DFT results

Tl2CS3 (C2/c, no. 15)
functional: HSEsol
magnetic moment per atom: 0.00 μB per atom

CuAu2AsTe4 (I-42m, no. 121)
functional: r2SCAN+rVV10
magnetic moment per atom: 0.00 μB per atom